Computed values

formula; symmetry; case; theory; result
alpha-CTa2; -; under biaxial strain of +1.5% in the (11-20) plane; PET-OMat-S (machine-learned potential); "energy relative to the unstrained cell 9.416 meV/atom; mean in-plane stress, positive in tension 7.000 GPa"
delta-HfN; -; -1.2% uniaxial deformation along [111]; MACE-MPA-0 (machine-learned potential); "energy relative to the unstrained cell 1.570 meV/atom; uniaxial stress, positive in tension -3.650 GPa"
Ag4Se8Sn3; R-3m; under biaxial strain of -0.8% in the (11-20) plane; MACE-MPA-0 (machine-learned potential); "energy relative to the unstrained cell -3.584 meV/atom; mean in-plane stress, positive in tension -0.458 GPa"
S5TeTiW2; Cm; ε_biax = +1% in the (001) plane, all other strains zero; PET-OMat-S+D3(BJ) (machine-learned potential); "energy relative to the unstrained cell 1.585 meV/atom; mean in-plane stress, positive in tension 1.327 GPa"
Ca2Al2Te5; P-3m1; +0.8% biaxial strain in the (0001) plane; PET-OMAD-S+D3(BJ) (machine-learned potential); "energy relative to the unstrained cell 0.846 meV/atom; mean in-plane stress, positive in tension 0.546 GPa"
Al2PAs; R3m; -2.4% biaxial strain in the (10-10) plane, other dimensions held; r²SCAN; "energy relative to the unstrained cell 16.99 meV/atom; mean in-plane stress, positive in tension -5.442 GPa"
Si4GeSn3; P3m1; -1.6% biaxial strain in the (0001) plane; r²SCAN+D3(BJ); "energy relative to the unstrained cell 6.686 meV/atom; mean in-plane stress, positive in tension -2.698 GPa"
Rh5Al3; Cmmm; +1% biaxial strain in the (010) plane; CHGNet 0.3.0 (machine-learned potential); "energy relative to the unstrained cell 1.676 meV/atom; mean in-plane stress, positive in tension 1.976 GPa"
Al2BaO6Zr; P21/c; ε_biax = +2.4% in the (001) plane, all other strains zero; GGA-PBEsol; "energy relative to the unstrained cell 12.55 meV/atom; mean in-plane stress, positive in tension 6.298 GPa"
Mo2S5Te3W2; P3m1; -0.8% uniaxial deformation along [11-20]; r²SCAN+D3(BJ); "energy relative to the unstrained cell 0.835 meV/atom; uniaxial stress, positive in tension -1.564 GPa"
BiS3Sc; R3c; under biaxial strain of +2% in the (0001) plane; GGA-PBEsol; "energy relative to the unstrained cell 5.801 meV/atom; mean in-plane stress, positive in tension 2.021 GPa"
Co5FeGa4; P4/mmm; under biaxial strain of +0.8% in the (100) plane; SevenNet-0 (machine-learned potential); "energy relative to the unstrained cell 0.588 meV/atom; mean in-plane stress, positive in tension 0.991 GPa"